We ran LAK on Cl on O's site in a stack of amorphous HfO2 between TiN(001) electrodes with 5.2 more O per nm² (9.6 Å from the electrode's outer plane at interface 1, in the amorphous HfO2, at a site bonded to 4 Hf, 8.6×10¹³ per cm²) (remark: one site in one model; not checked against measurements) and found that its defect formation energy, EF set by the metal electrode, μ from the total energies of the Cl2 and O2 molecules is 4.49 eV.